Compound & Space group & System & Theory & Remark & Result \\
\hline
cubic MgHfF$_6$ & Fm$\bar{3}$m & - & DFT-r2SCAN & - & E$_f$ -4.00 eV/atom \\
cubic inverse perovskite Ca$_3$SiO & - & (100) slab & DFT-r2SCAN & - & specific surface energy 1.04 J m⁻² \\
orthorhombic Mg$_{14}$SnTe$_{16}$ & Imm2 & interstitial Ag atom ($\mathrm{Ag_{i}}$) & r2SCAN+rVV10 & may include the filling of a band & binding energy E$_b$ of one inserted Ag atom 0.13 eV \\
hexagonal ordered Mg$_{0.5}$Hg$_{0.5}$O & P6$_3$/mmc & - & DFT-r2SCAN & - & E$_f$ -1.69 eV/atom \\